Simulation summary

* Al2O3 (Pbcn), Te replacing Al, with 6.25% tellurium: DSH calculated gap between filled and empty levels 3.466 eV, net spin moment of the cell 1 μB, largest spin moment on one atom 0.610 μB